| Compound | System | Functional | Remark | Stable charge across the gap of Si [e] |
|---|---|---|---|---|
| SiO2 on Si(001), model 2 | Si dangling bond (backed by three Si, a centre of the Pb family) with added F near the interface, at a depth of 1.3 Å in the Si from interface 2 | HSE06 | one site in one model; shallow levels aren't counted; a lower structure may be missing | 0.00 |